Calculated properties

In2TeSe, sheet | DFT-PBEsol | cell length a 4.144 Å | b-axis lattice constant 21.44 Å | nearest-neighbor distance averaged over all atoms 2.702 Å | z<sub>max</sub> − z<sub>min</sub> of the atomic positions 5.690 Å
antifluorite potassium selenide in Fm-3m, no. 225 | PBEsol+SOC | calculated direct gap E<sub>g</sub>,dir 2.163 eV
germanium monosulfide (GeS), freestanding sheet | DFT-PBE | conduction band minimum below the vacuum level 3.35 eV
shandite-type Ni<sub>3</sub>In<sub>2</sub>S<sub>2</sub> | DFT-PBE | cell volume per atom 16.8 Å^3/atom